DFT results

With PET-OMat-S (machine-learned potential), we obtain for a Zn atom occupying an Al lattice site (site 1 of 5) in Al5In2As6Sb (Cm) (1 in every 10 substituted) a substitution energy of 0.7 eV.
Calculations on Nb2Ru3Al (P4/mmm) with HSE06 yield a theoretical band gap of 0.0 eV.
With LDA, we obtain for InCs3F4 (R3m) a volume of 24 Å³ per atom.
With vdW-DF-cx, we obtain for a (101)-oriented Fe8Si surface (I4/mmm) (9.3 Å thick) a density of states N(E) averaged over approximately EF ± 0.2 eV of 1.015 states/eV per atom, a spin polarization near EF of -23.03 % and a largest on-site spin moment of 2.812 μ_B.
Calculations on a neutral Se vacancy (site 1 of 2) in BiCr4Se8 (R-3m) (26-atom simulation cell) with HSE12s yield a total spin moment ms of the cell of 24.02 μ_B and a largest on-site spin moment of 3.312 μ_B.
With PBEsol, we obtain for ZrBiLaSrO6 (R3) (remark: doubtful: two programs disagree under PBEsol) an average electron effective mass of 0.96 m_e.
With r2SCAN+D3(BJ), we obtain for a P atom occupying a Se lattice site (site 2 of 6) in Pt3HfSe6Te2 (P3m1) (1 in every 18 substituted) a substitution energy of 0.8 eV.
With PBEsol, we obtain for a (100)-oriented SnCoRh2 surface (I4/mmm) (6.0 Å thick) a γ_surf of 2.0 J m⁻².
With r2SCAN, we obtain for MoW3Ta (Fmm2) a density of states N(E) averaged over approximately EF ± 0.4 eV of 0.433 states/eV per atom, a polycrystalline shear modulus in the Voigt-Reuss-Hill approximation of 127.7 GPa, a Young's modulus (Voigt–Reuss–Hill average) of 333.2 GPa, a Poisson's ratio (Voigt–Reuss–Hill average) of 0.305, an isotropic aggregate VP of 5.179 km/s and a polycrystalline shear wave velocity of 2.742 km/s.
Calculations on a (001) surface slab of Al2IrSc (thickness: approx. 14 Å, indexing: ordered cell, substitution: Tl for outermost Al) with HLE17 yield a theoretical band gap of 0.0 eV.
With PBEsol, we obtain for the (110) surface of ScNiSn (F-43m) (6.5 Å film) a density of states N(E) averaged over approximately EF ± 0.2 eV of 0.979 states/eV per atom.
With vdW-DF-C09, we obtain for a La atom occupying a Hf lattice site in TiHf3S8 (R-3m) (1 in every 12 substituted) (remark: doubtful: it includes the strain energy of another functional's geometry) a substitution energy of 1.3 eV.
With PBEsol, we obtain for Sc3Hf2ZrN6 (C2/m) a density of states N(E) averaged over approximately EF ± 0.4 eV of 0.224 states/eV per atom.
Calculations on a (100)-oriented Ni2YbB2C surface (I4/mmm) (6.9 Å thick) with HSE06 yield a density of states N(E) averaged over approximately EF ± 0.2 eV of 0.250 states/eV per atom.
With PBEsol, we obtain for a (100)-oriented AlCd2AgSe4 surface (I-42m) (9.0 Å thick) an ionization potential (IP) of 5.9 eV.
Calculations on an Ir atom occupying an Al lattice site in 211 MAX phase AlTi2C (25% Ir doping) with PBEsol yield a density of states N(E) averaged over approximately EF ± 0.4 eV of 0.474 states/eV per atom.
With WC, we obtain for a neutral Ga vacancy (site 1 of 4) in Ga3As2Sb (R3) (24-atom cell, chemical potentials of the pure elements) a formation energy E_f of 2.1 eV.
Calculations on Pt4Hf2Mg2SbAs3 (C2) with HSE06 (remark: doubtful: it includes the strain energy of another functional's geometry) yield an alloy formation enthalpy from the I-42d parent compounds MgHfPt2Sb2 and MgHfPt2As2 of 13.05 meV per atom.
Calculations on a (10-11)-oriented Mn3Ge2 surface (R-3m) (12.6 Å thick) with PBEsol (remark: doubtful: the cells may be in different spin or electronic states, so their differences needn't come from the stated change) yield a magnetic moment of 0.0 μ_B/atom.
With r2SCAN+D3(BJ), we obtain for an I atom occupying a Se lattice site (site 3 of 3) in W2Se3Te (P-6m2) (1 in every 18 substituted) an a of 3.359 Å, a unit-cell edge length c of 26.89 Å, a ⟨d⟩ from the doped site to its 3 NNs of 2.814 Å and a relative variation of the volume per atom of 1.063 %.
Calculations on a neutral Si vacancy in TaSiTe (P4/nmm) (24-atom cell, chemical potentials of the pure elements) with SG4 (remark: doubtful: it includes the strain energy of another functional's geometry) yield a formation energy E_f of 3.2 eV.
Calculations on a (0001)-oriented Al2Ga2Co3 surface (R-3m) (12.8 Å thick) with PBEsol+DMFT yield a largest screened d-shell local moment in the paramagnetic phase of 0.190 μ_B, a highest instantaneous on-site magnetic moment of the d electrons of 1.348 μ_B and a quasiparticle mass enhancement of 1.324.
Calculations on a (110)-oriented Zn6PdSc2 surface (C2/m) (9.5 Å thick) with PBEsol yield a work function Φ of 3.6 eV.
Calculations on Bi3Pd2Zr4Sb3 (Fmm2) with r2SCAN (remark: doubtful) yield an alloy formation enthalpy from the P-4m2 parent compounds Zr2PdSb3 and Zr2PdBi3 of 24.08 meV per atom.
Calculations on a neutral V vacancy in Ca2VO3 (Immm) (36-atom cell) with r2SCAN yield a total spin moment ms of the cell of 1 μ_B and a largest on-site spin moment of 2.344 μ_B.
Calculations on Cu2Li3NaAs2 (Pm) with PBEsol yield a bulk modulus K of 41 GPa.
Calculations on Te substituting for P (6-fold site) in SrHfP2 (R3m) (1 in 14) with PBEsol yield a substitution energy of 0.3 eV.
With r2SCAN+rVV10, we obtain for a neutral Sr vacancy in SrAl2S4 (Cccm) (28-atom cell, from the pure elements) a formation energy E_f of 8.7 eV.
Calculations on SnPb3S4 (P2_1/m) with PBEsol yield a volume of 25 Å³ per atom.
Calculations on AuInAg6 (P4/mmm) with optB88-vdW yield a density of states N(E) averaged over approximately EF ± 0.4 eV of 0.281 states/eV per atom.
With r2SCAN+D3(BJ), we obtain for an isolated sheet of HgTeSe2 (C2/m) (layer number N = 1) a cleavage energy Ecl of 0.5 J m⁻².
Calculations on a neutral interstitial B atom in ZnSc2Y (P4/mmm) (32-atom cell, chemical potentials of the pure elements) with r2SCAN yield a formation energy E_f of -0.1 eV.